Within WC, a two-dimensional (2D) nanosheet of Ge<sub>4</sub>Se<sub>3</sub>S (remark: doubtful: it includes the strain energy of another functional's geometry) is found to have a mixing energy relative to isostructural GeSe and GeS sheets of 5.821 meV atom⁻¹.